Computed values

α-GaN, Mg-F pair (MgGa–FN), in its lowest form at each charge by HSE06 (remark: not checked against measurements) → (+1/-1) charge transition level above the VBM at -1.5% hydrostatic volume change 3.067 eV, (+1/-1) charge transition level above the VBM at +1.5% hydrostatic volume change 3.064 eV, (+1/-1) charge transition level above the VBM at -2% biaxial strain in the (001) plane 2.902 eV, (+1/-1) charge transition level above the VBM at -1% strain under uniaxial stress along [100], most favorable defect orientation 2.974 eV, (+1/-1) charge transition level above the VBM at +1% strain under uniaxial stress along [100], most favorable defect orientation 3.038 eV
alpha-quartz O₂Si, Sn-P pair (SnSi–PSi), in its lowest form at each charge by HSE06 (remark: the supercell may bias an open shell's anisotropy; not checked against measurements) → (+1/0) charge transition level above the VBM at -1.5% hydrostatic volume change 4.831 eV, (+1/0) charge transition level above the VBM at +1.5% hydrostatic volume change 4.736 eV, (+1/0) charge transition level above the VBM at -2% biaxial strain in the (001) plane 4.863 eV, (+1/0) charge transition level above the VBM at +2% biaxial strain in the (001) plane 4.693 eV, (+1/0) charge transition level above the VBM at -1% strain under uniaxial stress along [100], most favorable defect orientation 4.804 eV, (+1/0) charge transition level above the VBM at +1% strain under uniaxial stress along [100], most favorable defect orientation 4.761 eV
c-BN, S-C pair (SN–CN), in its lowest form at each charge by HSE06 (remark: not checked against measurements) → (+1/0) charge transition level above the VBM at -1.5% hydrostatic volume change 0.554 eV, (+1/0) charge transition level above the VBM at +1.5% hydrostatic volume change 0.558 eV, thermodynamic transition level +1/0 above the valence band edge for -2% biaxial strain on (001), in the most stable defect orientation 0.585 eV, thermodynamic transition level +1/0 above the valence band edge for +2% biaxial strain on (001), in the most stable defect orientation 0.449 eV, (+1/0) charge transition level above the VBM at -1% strain under uniaxial stress along [110], most favorable defect orientation 0.579 eV, (+1/0) charge transition level above the VBM at +1% strain under uniaxial stress along [110], most favorable defect orientation 0.522 eV
diamond-cubic Ge [No. 227], Tc substitutional (TcGe), in its lowest form at each charge by HSE06 → (0/-1) charge transition level above the VBM at -1.5% hydrostatic volume change 0.102 eV, (0/-1) charge transition level above the VBM at +1.5% hydrostatic volume change 0.112 eV, thermodynamic transition level 0/-1 above the valence band edge for -2% biaxial strain on (001), in the most stable defect orientation 0.026 eV, (0/-1) charge transition level above the VBM at -1% strain under uniaxial stress along [110], most favorable defect orientation 0.043 eV, (0/-1) charge transition level above the VBM at +1% strain under uniaxial stress along [110], most favorable defect orientation 0.069 eV
ordered Hf₀.₅Zr₀.₅O₂ [No. 7], vacancy-La pair (VO–LaHf), an ordered alloy, in its lowest form at each charge by HSE06 (remark: the supercell may bias an open shell's anisotropy; not checked against measurements) → (0/-1) charge transition level above the VBM at -1.5% hydrostatic volume change 4.562 eV, (0/-1) charge transition level above the VBM at +1.5% hydrostatic volume change 4.518 eV, (0/-1) charge transition level above the VBM at -2% biaxial strain in the (001) plane 4.590 eV, (0/-1) charge transition level above the VBM at +2% biaxial strain in the (001) plane 4.506 eV, ε(0/-1) − E_VBM under [100] uniaxial stress at -1% strain 4.514 eV, ε(0/-1) − E_VBM under [100] uniaxial stress at +1% strain 4.559 eV
zincblende GaSb, Ga vacancy (VGa), in its lowest form at each charge by HSE06 (remark: the spin is unsure; not checked against measurements) → (-1/-2) charge transition level above the VBM at -1.5% hydrostatic volume change 0.253 eV, (-1/-2) charge transition level above the VBM at +1.5% hydrostatic volume change 0.250 eV, thermodynamic transition level -1/-2 above the valence band edge for -2% biaxial strain on (001), in the most stable defect orientation 0.248 eV, thermodynamic transition level -1/-2 above the valence band edge for +2% biaxial strain on (001), in the most stable defect orientation 0.122 eV, (-1/-2) charge transition level above the VBM at -1% strain under uniaxial stress along [110], most favorable defect orientation 0.171 eV, (-1/-2) charge transition level above the VBM at +1% strain under uniaxial stress along [110], most favorable defect orientation 0.239 eV
C-type O₃Y₂, Zr-F pair (ZrY–FO), in its lowest form at each charge by HSE06 (remark: the supercell may bias an open shell's anisotropy; not checked against measurements) → (0/-1) charge transition level above the VBM at -1.5% hydrostatic volume change 5.331 eV, (0/-1) charge transition level above the VBM at +1.5% hydrostatic volume change 5.249 eV, thermodynamic transition level 0/-1 above the valence band edge for -2% biaxial strain on (001), in the most stable defect orientation 5.329 eV, thermodynamic transition level 0/-1 above the valence band edge for +2% biaxial strain on (001), in the most stable defect orientation 5.192 eV, (0/-1) charge transition level above the VBM at -1% strain under uniaxial stress along [110], most favorable defect orientation 5.303 eV, (0/-1) charge transition level above the VBM at +1% strain under uniaxial stress along [110], most favorable defect orientation 5.267 eV
cubic C [No. 227], Sn-Al pair (SnC–AlC), in its lowest form at each charge by HSE06 → (+1/0) charge transition level above the VBM at -1.5% hydrostatic volume change 3.395 eV, (+1/0) charge transition level above the VBM at +1.5% hydrostatic volume change 3.248 eV, thermodynamic transition level +1/0 above the valence band edge for -2% biaxial strain on (001), in the most stable defect orientation 3.139 eV, thermodynamic transition level +1/0 above the valence band edge for +2% biaxial strain on (001), in the most stable defect orientation 2.781 eV, (+1/0) charge transition level above the VBM at -1% strain under uniaxial stress along [110], most favorable defect orientation 3.301 eV, (+1/0) charge transition level above the VBM at +1% strain under uniaxial stress along [110], most favorable defect orientation 3.307 eV
w-AlN, Li-Li pair (LiAl–LiAl), in its lowest form at each charge by HSE06 (remark: the pair may not be bound; not checked against measurements) → (-2/-3) charge transition level above the VBM at -1.5% hydrostatic volume change 2.198 eV, (-2/-3) charge transition level above the VBM at +1.5% hydrostatic volume change 2.183 eV, (-2/-3) charge transition level above the VBM at -2% biaxial strain in the (001) plane 2.446 eV, (-2/-3) charge transition level above the VBM at +2% biaxial strain in the (001) plane 1.945 eV, (-2/-3) charge transition level above the VBM at -1% strain under uniaxial stress along [100], most favorable defect orientation 2.251 eV, (-2/-3) charge transition level above the VBM at +1% strain under uniaxial stress along [100], most favorable defect orientation 2.160 eV
ZB AsGa, Ni interstitial (Niᵢ), in its lowest form at each charge by HSE06 → (+1/0) charge transition level above the VBM at -1.5% hydrostatic volume change 0.657 eV, (+1/0) charge transition level above the VBM at +1.5% hydrostatic volume change 0.664 eV, thermodynamic transition level +1/0 above the valence band edge for -2% biaxial strain on (001), in the most stable defect orientation 0.645 eV, thermodynamic transition level +1/0 above the valence band edge for +2% biaxial strain on (001), in the most stable defect orientation 0.586 eV, (+1/0) charge transition level above the VBM at -1% strain under uniaxial stress along [110], most favorable defect orientation 0.602 eV, (+1/0) charge transition level above the VBM at +1% strain under uniaxial stress along [110], most favorable defect orientation 0.632 eV
alpha-Al₂O₃ [No. 167], substitutional Tc impurity at the Al site (TcAl), in its lowest form at each charge by HSE06 (remark: the supercell may bias an open shell's anisotropy; not checked against measurements) → (0/-1) charge transition level above the VBM at -1.5% hydrostatic volume change 5.516 eV, (0/-1) charge transition level above the VBM at +1.5% hydrostatic volume change 5.428 eV, (0/-1) charge transition level above the VBM at -2% biaxial strain in the (001) plane 5.474 eV, (0/-1) charge transition level above the VBM at +2% biaxial strain in the (001) plane 5.227 eV, (0/-1) charge transition level above the VBM at -1% strain under uniaxial stress along [100], most favorable defect orientation 5.483 eV, (0/-1) charge transition level above the VBM at +1% strain under uniaxial stress along [100], most favorable defect orientation 5.436 eV
monoclinic HfO₂ [No. 14], N-Nb pair (Nᵢ–Nb_Hf), in its lowest form at each charge by HSE06 (remark: the pair may not be bound; the supercell may bias an open shell's anisotropy; not checked against measurements) → (+3/+2) charge transition level above the VBM at -1.5% hydrostatic volume change 1.574 eV, (+3/+2) charge transition level above the VBM at +1.5% hydrostatic volume change 1.629 eV, (+3/+2) charge transition level above the VBM at -2% biaxial strain in the (001) plane 1.667 eV, (+3/+2) charge transition level above the VBM at +2% biaxial strain in the (001) plane 1.606 eV, ε(+3/+2) − E_VBM under [100] uniaxial stress at -1% strain 1.601 eV, ε(+3/+2) − E_VBM under [100] uniaxial stress at +1% strain 1.585 eV